Simulation summary

- a free-standing (110) film of 8 cation layers cut from polar orthorhombic (Pca21) ZrO2, polar axis c, with 3 × (O replaced by NH) on each face per 37 Å² cell: r2SCAN+rVV10 (remark: not checked against measurements) surface stress along the cell's 5.08 Å edge (positive if tensile) -3.22 N/m, surface stress perpendicular to the cell's 5.08 Å edge (positive if tensile) 4.13 N/m, magnitude of the shear surface stress along the cell's 5.08 Å edge 0.07 N/m